DFT results

Compound, Symmetry, System, Theory, Remark, Result
Ge(SeO3)2, P21/c, holes, HSE06+SOC, "The holes are so heavy that they may hop rather than move in bands, which the calculation assumes", largest ratio of power factor to scattering time at 300 K 13 ×10¹⁰ W/(m K² s); largest ratio of power factor to scattering time at 600 K 15 ×10¹⁰ W/(m K² s); largest ratio of power factor to scattering time at 900 K 14 ×10¹⁰ W/(m K² s)
hexagonal ordered GaSe0.75S0.25, "P6_3mc, No. 186", electron carriers, HSE06+SOC, -, largest ratio of power factor to scattering time at 300 K 13 ×10¹⁰ W/(m K² s); largest ratio of power factor to scattering time at 600 K 38 ×10¹⁰ W/(m K² s); largest ratio of power factor to scattering time at 900 K 70 ×10¹⁰ W/(m K² s)
rhombohedral As2Cu3K3, "R-3m, No. 166", p-type carriers, HSE06+SOC, -, largest ratio of power factor to scattering time at 300 K 27 ×10¹⁰ W/(m K² s); largest ratio of power factor to scattering time at 600 K 46 ×10¹⁰ W/(m K² s); largest ratio of power factor to scattering time at 900 K 54 ×10¹⁰ W/(m K² s)
Heusler LiAg2In, Fm-3m, holes, HSE06+SOC, -, largest ratio of power factor to scattering time at 600 K 0.043 ×10¹⁰ W/(m K² s); largest ratio of power factor to scattering time at 900 K 0.10 ×10¹⁰ W/(m K² s)